Calculated properties

Compound, Symmetry, Case, Functional, Result
AlNiSc2(110) slab, P4/mmm, t_film = 4.5 Å, PBEsol+DMFT, largest persistent d-electron local moment in the paramagnet 0.049 μB; largest instantaneous d-shell magnetic moment 1.028 μB; ratio of the quasiparticle effective mass to the band mass 1.031
Al4PtRu3, R-3m, -, PBEsol+DMFT, largest persistent d-electron local moment in the paramagnet 0.034 μB; largest instantaneous d-shell magnetic moment 1.357 μB; ratio of the quasiparticle effective mass to the band mass 1.110
B2 cobalt aluminide, -, "aluminum-site hafnium (Hf_Al), doped with 12.5% hafnium", PBEsol+DMFT, largest persistent d-electron local moment in the paramagnet 0.208 μB; largest instantaneous d-shell magnetic moment 1.346 μB
antiperovskite SnCo3C, -, "tin-site arsenic (As_Sn), substituted fraction x = 1/7", PBEsol+DMFT, largest persistent d-electron local moment in the paramagnet 0.343 μB; largest instantaneous d-shell magnetic moment 1.446 μB
SnNi3Pt4(100) slab, I4/mmm, t_film = 5.8 Å, PBEsol+DMFT, largest persistent d-electron local moment in the paramagnet 0.686 μB; largest instantaneous d-shell magnetic moment 1.067 μB; ratio of the quasiparticle effective mass to the band mass 2.429
Hf3Zr2Ti2N7, C2/m, "Fe substituting for Ti, 25% Fe", PBEsol+DMFT, largest persistent d-electron local moment in the paramagnet 2.731 μB; largest instantaneous d-shell magnetic moment 2.851 μB
SnCoIrSc(110) slab, F-43m, t_film = 4.4 Å, PBEsol+DMFT, largest persistent d-electron local moment in the paramagnet 0.454 μB; largest instantaneous d-shell magnetic moment 1.469 μB; ratio of the quasiparticle effective mass to the band mass 1.553
ε-tricobalt nitride, -, "cobalt-site germanium (Ge_Co), substituted fraction x = 1/18", PBEsol+DMFT, largest persistent d-electron local moment in the paramagnet 0.703 μB; largest instantaneous d-shell magnetic moment 1.603 μB
Ir3Cr, Pm-3m, "iridium-site nickel (Ni_Ir), doped with 16.7% nickel", PBEsol+DMFT, largest persistent d-electron local moment in the paramagnet 1.243 μB; largest instantaneous d-shell magnetic moment 2.347 μB
Ni2PdCo, P-6m2, -, PBEsol+DMFT, largest persistent d-electron local moment in the paramagnet 1.203 μB; largest instantaneous d-shell magnetic moment 1.754 μB; ratio of the quasiparticle effective mass to the band mass 2.609
Mn2WSi(110) slab, Fm-3m, t_film = 4.1 Å, PBEsol+DMFT, largest persistent d-electron local moment in the paramagnet 0.945 μB; largest instantaneous d-shell magnetic moment 2.164 μB; ratio of the quasiparticle effective mass to the band mass 1.975
PtCrMo2N, P4/mmm, "neutral chromium on the molybdenum site (Cr_Mo), supercell of 30 atoms", PBEsol+DMFT, largest persistent d-electron local moment in the paramagnet 2.680 μB; largest instantaneous d-shell magnetic moment 3.151 μB